Calculated properties

crystal & symmetry & system & theory & remark & result \\
\hline
K2YO6Cl & Fm-3m & - & SCAN+rVV10 & - & electron effective mass 0.62 m_e \\
Lu$_{2}$TeH$_{4}$ & R-3m & - & HSE06 & - & computed band gap 1.43 eV \\
PdPtSb & F-43m & - & mBEEF & - & density of states within about 0.2 eV of the Fermi level 0.568 states/eV per atom; mean Fermi velocity 7.495 10⁵ m/s \\
Zn$_{3}$In & I4/mmm & on the lattice of Pd3In & PBEsol & - & density of states within about 0.2 eV of the Fermi level 0.282 states/eV per atom \\
Pb$_{4}$GeS$_{3}$Se$_{2}$ & I4mm & on the lattice of Pb4SnS3Se2 & HSE06 & - & computed smallest direct gap 1.041 eV \\
CuAgCdSnS4 & I-4 & - & PBEsol+D3(BJ)+U & - & hole mass (harmonic mean over directions) 0.212 m_e \\
InAl$_{2}$P$_{2}$As & I-4m2 & on the lattice of InAl2P2Sb & PBEsol & - & mean distance to the nearest neighbour 2.492 Å; mean distance from the As site to its 4 nearest neighbours 2.526 Å \\
Ca3SiO5 & P-43m & - & TASK & doubtful & hole mass (harmonic mean over directions) 2.411 m_e \\
LiCaZn$_{4}$Ga$_{2}$Al$_{2}$ & C222 & - & optPBE-vdW & - & volume 19.0 Å³/atom \\
Zr2PdAl3 & R-3m & +1.5% uniaxial strain along [1-100] & PBEsol & - & lowest optical phonon at the zone centre (negative if imaginary) 111.9 cm⁻¹ \\
La$_{2}$SbTe & R3m & - & rSCAN & - & volume 35.2 Å³/atom \\
CsAlSi & P-6m2 & - & AM05 & - & shear modulus (Hill average) 21.33 GPa; Young's modulus (Hill average) 52.38 GPa; elastic constant C11 90.44 GPa; elastic constant C12 29.81 GPa; elastic constant C13 3.87 GPa \\
Ga$_{3}$AlN$_{2}$P$_{2}$ & Cmm2 & - & PET-OMAD-S (machine-learned potential) & - & elastic Debye temperature 498.9 K \\
BaMnWO6 & P312 & +2% uniaxial strain along [11-20] & CHGNet 0.3.0 (machine-learned potential) & without LO-TO splitting & highest zone-center phonon 704 cm-1 \\
Mg$_{2}$Sc$_{2}$Ni & I4/mmm & +1% biaxial strain in the (001) plane & PBEsol & - & volume 19.9 Å³/atom \\
cinnabar (HgS) & P3221 & +1.5% shear strain between [0001] and [1-100] & SevenNet-l3i5+D3(BJ) (machine-learned potential) & - & energy relative to the unstrained cell 0.337 meV/atom; shear stress 0.301 GPa \\